According to optB88-vdW//rev-vdW-DF2, CCHCHCHC* → CHCHCHC* + C* on Rh(111) (remark: the same calculation in rev-vdW-DF2 missed its lab check) has an energy barrier for the surface reaction from the adsorbed initial state of 1.69 eV.